Computed values

HSE06 hybrid DFT gives a film, in (110) orientation, of VWFe2 (~8 Å thick) a density of states within about 0.2 eV of the Fermi level of 0.617 states/eV per atom.

HSE06 hybrid DFT predicts that zinc incorporated on the gallium sublattice (Zn_Ga) (2-fold site) in tetragonal FeGa5 [I4/mcm] (on 1 of 20 sublattice sites) (remark: doubtful) has a net spin moment of the cell of 9.363 μB.

BLYP gives the tetragonal Mg2Ni4C(001) surface [I41/amd] (d_slab = 16.8 Å) a work function of 3.07 eV.

r2SCAN+D3(BJ)-ATM predicts that orthorhombic SrCuBi [Cmcm] has a volume of 27.2 Å³/atom.

MACE-MPA-0 (machine-learned potential) predicts that Pd4Cd4Ag [Imm2] has a transverse speed of sound in a polycrystal of 1.717 km/s and an elastic Debye temperature of 220.3 K.

HSE06 hybrid DFT predicts that the trigonal KNaTeBr6(11-20) surface [P312] (d_slab = 11.0 Å) has an ionization energy of 6.83 eV.

DFT (PBEsol) predicts that osmium incorporated on the iron sublattice (Os_Fe) (site 1 of 3) in orthorhombic Fe4OF7 [Imm2] (on 1 of 12 sublattice sites) has a substitution energy of 4.14 eV.

rVV10 predicts that rhombohedral Cu2MoCl6 [R3] has an elastic constant C13 of 11.01 GPa, an elastic constant C33 of 34.44 GPa, an elastic constant C44 of 5.11 GPa, a largest spin moment on one atom of 1.649 μB and a Poisson's ratio (Hill average) of 0.374.

HSE06 hybrid DFT gives a neutral oxygen interstitial defect (O_i) in tetragonal Ir2CoNiAl4 [P4/mmm] (32 atoms/cell) a density of states within about 0.4 eV of the Fermi level of 0.194 states/eV per atom, a spin polarisation near the Fermi level of 15.35 %, a net spin moment of the cell of 4.917 μB and a largest spin moment on one atom of 1.420 μB.

OFR2 predicts that rhenium incorporated on the germanium sublattice (Re_Ge) in beta-molybdenum digermanide [I4/mmm] (on 1 of 18 sublattice sites) (remark: doubtful: it includes the strain energy of another functional's geometry) has a substitution energy of 2.76 eV.

DFT (PBEsol) predicts that a neutral silver antisite on the potassium site (Ag_K) in orthorhombic CsKAgSb [Ama2] (32-atom supercell, referenced to the pure elements) has a formation energy of 1.60 eV.

MS-PBEl predicts that TaWS4 [Pmmn] has a density of states within about 0.4 eV of the Fermi level of 0.413 states/eV per atom.

SevenNet-l3i5 (machine-learned potential) predicts that rhombohedral LiDySe2 [R-3m] has a volume of 23.4 Å³/atom.

r2SCAN+rVV10 gives antimony incorporated on the tellurium sublattice (Sb_Te) in orthorhombic InBiTe [Pnma] (on 1 of 8 sublattice sites) (remark: doubtful) a net spin moment of the cell of 0.326 μB and a largest spin moment on one atom of 0.068 μB.

DFT-LDA predicts that the tetragonal Ag3Cu7(101) surface [P4/mmm] (d_slab = 5.6 Å) has a calculated band gap of 0.00 eV.

PBEsol+D3(BJ) gives the monoclinic Cs2Li3Br5(010) surface [C2/m] (d_slab = 6.5 Å) an ionization energy of 5.62 eV.

MS-PBEl gives S substituting for As in chalcopyrite ZnSnAs2 [I-42d] (1 in 16) (remark: doubtful: it includes the strain energy of another functional's geometry) a substitution energy of 0.20 eV.

BLYP predicts that the tetragonal PdCu3(100) surface [I4/mmm] (d_slab = 5.5 Å) has a calculated band gap of 0.00 eV. When bulk PdCu3 (Fm-3m) is measured, the band gap is 0 eV (a metal, no gap).

DFT (PBEsol) predicts that the rhombohedral Co7Pt6(10-11) surface [R-3m] (d_slab = 12.1 Å) has a surface energy of 2.16 J/m2.

r2SCAN+D3(BJ) predicts that monoclinic Bi4Te4SO [P2/m] (remark: doubtful: the cell and its end members may not have kept one structure) has an energy of mixing from Bi2Te2S and Bi2Te2O in the R-3m structure of 23.30 meV/atom.

r2SCAN meta-GGA predicts that Sn4CdHg3S8 [P-3m1] has a volume of 26.4 Å³/atom.

MACE-MPA-0 (machine-learned potential) gives cobalt incorporated on the ruthenium sublattice (Co_Ru) (site 2 of 3) in tetragonal Y4Ru3Rh [P4/mmm] (on 1 of 12 sublattice sites) a substitution energy of 0.34 eV.

DFT (PBEsol) predicts that LuAlH6 [Fm-3m] has a mean electron effective mass of 0.70 m_e.

HSE06 hybrid DFT gives the (100) surface of RbLiWO4 [I-4] (8.6 Å film) a mean distance to the nearest neighbour of 1.933 Å, a distance between the film's outermost nuclei of 8.267 Å and a shortest distance between two atoms of 1.745 Å.

r2SCAN meta-GGA predicts that monoclinic Mg12B23C [C2] (middle dopant–dopant configuration) has a density of states within about 0.4 eV of the Fermi level of 0.200 states/eV per atom.

DFT (PBEsol) gives cadmium incorporated on the magnesium sublattice (Cd_Mg) in tetragonal CaMg4Pd2 [P42/mnm] (on 1 of 16 sublattice sites) a substitution energy of -0.10 eV.

optB86b-vdW predicts that Ag substituting for Cu in VCuGa2 [P4/mmm] (1 in 8) has a density of states within about 0.4 eV of the Fermi level of 0.449 states/eV per atom.

HSE06 hybrid DFT gives platinum incorporated on the copper sublattice (Pt_Cu) in cubic AgCuAl6 [Fm-3m] (on 1 of 4 sublattice sites) a substitution energy of -1.92 eV.

r2SCAN+D3(BJ) predicts that orthorhombic OsO2Br2 [Fmmm] has a lattice constant a of 5.245 Å, a lattice constant b of 5.247 Å, a lattice constant c of 15.03 Å, a density of 6.137 g/cm³, a mean distance to the nearest neighbour of 2.112 Å and a mean distance from Br to its nearest neighbour of 2.499 Å.

DFT (PBEsol) gives tetragonal Ba2VO4 [I4/mmm] a density of states within about 0.4 eV of the Fermi level of 0.351 states/eV per atom, a spin polarisation near the Fermi level of 69.25 % and a largest spin moment on one atom of 0.604 μB.

HSE06 hybrid DFT gives the (001) surface of ZrIn2 [I41/amd] (6.8 Å film) (remark: doubtful: it includes the strain energy of another functional's geometry) a surface energy of 1.17 J/m2.

HSE06 hybrid DFT predicts that the monoclinic BaCuBSe3(100) surface [C2/m] (d_slab = 10.3 Å) (remark: doubtful: it includes the strain energy of another functional's geometry) has a surface energy of 0.29 J/m2.